Simulation summary

* MoB-type tungsten monoboride: TASK (remark: not checked against measurements) resistivity–mean free path product for transport along a, constant-λ approximation 9.30 ×10⁻¹⁶ Ω m², ρλ along the c axis at constant λ 14.4 ×10⁻¹⁶ Ω m², direction-averaged ρ₀λ product (constant mean free path approximation) 10.5 ×10⁻¹⁶ Ω m²
* orthorhombic Ca2Pt2Cd (Immm, orthorhombic): RPBE (remark: not checked against measurements) resistivity–mean free path product for transport along a, constant-λ approximation 12.3 ×10⁻¹⁶ Ω m², (ρ₀λ)_b, constant mean free path 14.1 ×10⁻¹⁶ Ω m², ρλ along the c axis at constant λ 21.9 ×10⁻¹⁶ Ω m², direction-averaged ρ₀λ product (constant mean free path approximation) 15.2 ×10⁻¹⁶ Ω m²